Calculated properties

| Compound | Symmetry | System | Functional | Remark | E$_{vac}$ − E$_{CBM}$ [eV] | measured |
|---|---|---|---|---|---|---|
| YAlO$_{3}$ | R-3c | (11-20) surface, 8.0 Å thick | BLYP | - | 2.06 | - |
| InGaSe$_{2}$ | C2/m | nanosheet, 4 ML | PBE | - | 4.40 | - |
| InGaAlP$_{3}$ | Cm | (010) surface, 8.0 Å thick | WC | - | 3.96 | - |
| HfSSe | P3m1 | nanosheet, 2 ML | LDA | - | 5.32 | - |
| Ga$_{3}$P$_{2}$As | Cmc2$_{1}$ | (110) surface, 3.8 Å thick | PBE | - | 3.61 | - |
| zinc-blende BP | F-43m | (110) surface, 6.4 Å thick | PBEsol | - | 5.22 | - |
| skippenite (Bi$_{2}$Se$_{2}$Te) | R-3m | nanosheet, 3 ML | HSE06@PBE | - | 4.61 | - |
| TlAlPAs | P3m1 | (11-20) surface, 10.3 Å thick | r2SCAN | - | 4.28 | - |
| Na$_{3}$Li$_{3}$Sb$_{2}$ | P3m1 | (11-20) surface, 12.7 Å thick | PBE | - | 2.81 | - |
| Al$_{3}$NPAs | P3m1 | (11-20) surface, 5.5 Å thick | r2SCAN | - | 4.46 | - |
| GeSi$_{2}$N$_{4}$ | P2$_{1}$/m | (010) surface, 5.9 Å thick | HSE06@PBE | - | 4.10 | - |
| BiSbTeSe$_{2}$ | - | nanosheet | r2SCAN | doubtful | 4.96 | - |
| InAlN$_{2}$ | I-42d | (110) surface, 8.3 Å thick | rev-vdW-DF2 | - | 4.51 | - |
| BiSbSeTe$_{2}$ | - | nanosheet | PBE | doubtful | 4.53 | - |
| Hf$_{3}$ZrS$_{4}$Se$_{4}$ | Pm | nanosheet, 2 ML | PBE | - | 5.24 | - |
| LiInSe2 | Pna21 | (010) surface, 4.2 Å film | rev-vdW-DF2 | - | 4.11 | - |
| W$_{2}$Mo$_{2}$Se$_{7}$Te | Pm | nanosheet, layer count 1 | HSEsol | doubtful | 3.68 | - |
| Sb$_{2}$SeTe$_{2}$ | R3m | nanosheet, 3 ML | LDA | doubtful | 4.40 | - |
| InGaS$_{3}$ | R32 | (10-10) surface, 3.7 Å thick | vdW-DF-cx | - | 4.26 | - |
| Al$_{4}$InGaSe$_{6}$ | - | nanosheet | HSE03 | doubtful | 3.72 | - |
| SnS | Pnma | (010) surface, 6.0 Å thick | rVV10 | - | 4.34 | SnS (Pnma): electron affinity 3.65 eV (single crystal, 300 K, XPS and IPES) |
| Ga$_{2}$Al$_{2}$N$_{3}$As | Cm | (010) surface, 5.1 Å thick | PBE | - | 4.08 | - |
| InTaS2Se2 | Pm | sheet, 2 layers | HSE06 | doubtful | 5.42 | - |
| NaLiCl2 | R-3m | (11-20) surface, 11.3 Å film | HSE06@PBE | - | 1.44 | - |